Computed values

Task: estimate the HSE06@PBE result for the Ge1 Se1 Sn1 Te1(11$\bar{2}$0) surface in R3m (4.2 Å film).
Answer: electron affinity χ 3.67 eV

Q: What does PBE give for the ordered Ga$_{0.5}$Al$_{0.5}$N(11$\bar{2}$0) surface in P3m1 (4.8 Å film)?
A: The electron affinity χ is 3.92 eV.

Q: What does PBEsol give for the monoclinic InGaO$_{3}$(100) surface (12.7 Å film)?
A: The electron affinity χ is 4.96 eV.

Task: estimate the rSCAN result for a sheet of BN in Fmm2 (2 layers).
Answer: electron affinity χ 1.40 eV
Experimentally, BN (cubic, F-43m) has an electron affinity of -0.3 eV.

Q: What does PBE give for the (110) surface of LiH in Fm-3m (9.8 Å film)?
A: The electron affinity χ is 1.32 eV.

Task: estimate the vdW-DF result for the Al1 Ga1 Mg1 O4(11$\bar{2}$0) surface in R3m (7.9 Å film).
Answer: electron affinity χ 3.27 eV

Q: What does r2SCAN+rVV10 give for a sheet of BP in P63/mmc (3 layers)?
A: The electron affinity χ is 4.92 eV.

Q: What does WC give for a nanosheet of Cl1 Hf1 I1 P2 Zr1?
A: The electron affinity χ is 4.49 eV.

Task: estimate the PBEsol result for the chalcopyrite silver gallium selenide(110) surface in I$\bar{4}$2d (4.2 Å film).
Answer: electron affinity χ 3.79 eV

Q: What does rVV10 give for a nanosheet of Cr1 Mo1 O12 W2 in Cm (2 layers) (remark: doubtful)?
A: The electron affinity χ is 6.98 eV.

Task: estimate the PBEsol result for the ordered AlP$_{0.5}$As$_{0.5}$(11$\bar{2}$0) surface in R3m (3.9 Å film).
Answer: electron affinity χ 3.82 eV

Task: estimate the PBE result for a sheet of WSTe in P-3m1 (1 layer) (remark: doubtful).
Answer: electron affinity χ 4.40 eV

Task: estimate the PBEsol result for a (110)-oriented film of ordered Cd$_{0.5}$Zn$_{0.5}$Te (about 9 Å thick, with S for the outermost Te).
Answer: electron affinity χ 4.46 eV

Task: estimate the PBEsol result for the (010) surface of Ga2Al3P4As in Cm (3.9 Å film).
Answer: electron affinity χ 3.84 eV

Q: What does PBEsol give for the (001) facet of CdSnO$_{3}$ (cadmium metastannate) in Pnma (5.5 Å film)?
A: The electron affinity χ is 5.37 eV.

Task: estimate the LDA result for the (11-20) surface of SiGe in R-3m (4.0 Å film, hydrogen-capped).
Answer: electron affinity χ 3.07 eV

Q: What does HSE06@PBE give for a nanosheet of ZrMo$_{2}$O$_{8}$ (zirconium molybdate)?
A: The electron affinity χ is 4.95 eV.

Task: estimate the PBEsol result for the (010) surface of Mg3ZnO4 in C2/m (6.0 Å film).
Answer: electron affinity χ 3.28 eV

Q: What does PBE0 give for the As2 Ga2 In3 P3(010) surface in Imm2 (6.1 Å film)?
A: The electron affinity χ is 4.42 eV.

Task: estimate the r2SCAN result for the (10-10) surface of 2H-SiC in P63mc (13.4 Å film, hydrogen-capped).
Answer: electron affinity χ 2.09 eV

Q: What does PBE give for a neutral S-on-Se antisite in a sheet of TlGaSSe (36-atom cell) (remark: doubtful)?
A: The electron affinity χ is 4.84 eV.

Task: estimate the LDA result for the B1 Cu2 Ga1 Se4(100) surface in I$\bar{4}$ (5.3 Å film).
Answer: electron affinity χ 5.03 eV

Task: estimate the PBE+D3(BJ) result for a nanosheet of S5 Te1 W3 in Cm (1 layer) (remark: doubtful).
Answer: electron affinity χ 3.38 eV

Task: estimate the r2SCAN+D3(BJ) result for a sheet of InTe in R3m (3 layers) (remark: doubtful).
Answer: electron affinity χ 4.12 eV